DFT results

| Compound | Symmetry | Case | Method | Remark | Result |
|---|---|---|---|---|---|
| ZrRuIrSi<sub>2</sub> | I-4m2, no. 119 | - | DFT-r2SCAN | - | resistivity ρ at 300 K 23.7 μΩ·cm |
| MgIn<sub>8</sub> | I4/mmm, no. 139 | - | DFT-HSE06 | - | calculated band-gap energy 0.00 eV |
| B5N3PAs | Imm2 | - | DFT-HSE06 | - | lowest optical phonon frequency at Γ (imaginary shown as negative) 184.2 cm⁻¹ |
| MgCu2SiSe4 | Pmn21 | +2.25% shear strain between [010] and [100] | optB88-vdW | - | calculated minimum direct band gap 0.762 eV |
| In<sub>2</sub>SnSTe<sub>2</sub> | P3m1, no. 156 | - | DFT-r2SCAN | - | calculated band-gap energy 0.00 eV |
| La6BiSe12 | R-3 | - | HISS | - | near-Fermi-level density of states (DOS, window half-width ≈ 0.4 eV) 0.118 states/eV per atom |
| ZrMo<sub>2</sub>O<sub>8</sub> | C2/m, no. 12 | [100], [010] shear strain component = +1.12% | r²SCAN+D3(BJ) | - | ΔE vs. the undeformed cell 0.236 meV per atom; τ<sub>shear</sub> 0.464 GPa |
| TiMnCoSn | F-43m, no. 216 | ε<sub>biax</sub> = +1.5% in the (001) plane | PET-OMat-S (machine-learned potential) | - | lowest optical phonon frequency at Γ (imaginary shown as negative) 204.4 cm⁻¹ |
| Y<sub>3</sub>Ru<sub>2</sub>In | P4/mmm, no. 123 | ε<sub>biax</sub> = -2% in the (110) plane | DFT-HSE06 | - | near-Fermi-level density of states (DOS, window half-width ≈ 0.2 eV) 0.396 states/eV per atom; ΔE vs. the undeformed cell 8.273 meV per atom; half-trace of the in-plane stress tensor (compression negative) -3.302 GPa |
| Ba<sub>2</sub>ZrSnO<sub>6</sub> | Fm-3m, no. 225 | - | optB86b-vdW | doubtful: the cell and its end members may not have kept one structure | excess enthalpy over a mechanical mixture of Pm-3m BaSnO<sub>3</sub> and Pm-3m BaZrO<sub>3</sub> -27.97 meV per atom |
| Cd<sub>3</sub>ZnSe<sub>3</sub>Te | Pm, no. 6 | ε<sub>biax</sub> = -0.8% in the (010) plane | DFT-HSE06 | without LO-TO splitting | highest Γ-point phonon frequency 209 cm⁻¹ |
| V<sub>2</sub>Al | Cmcm, no. 63 | - | DFT-r2SCAN | - | d<sub>max</sub> from V to its first coordination shell 3.167 Å |
| NaRuF₆ | No. 148 | - | BLYP | without LO-TO splitting | highest Γ-point phonon frequency 621 cm⁻¹ |
| MgHg2S3 | P3m1 | - | DFT-PBEsol | - | formation energy -0.60 eV/atom |
| RhTeS<sub>2</sub> | C2/m, no. 12 | - | DFT-r2SCAN | - | mean atomic volume 21.2 Å³ per atom |
| Sn<sub>2</sub>HfSiO<sub>8</sub> | Cmm2, no. 35 | - | DFT-PBEsol | - | mean atomic volume 11.1 Å³ per atom |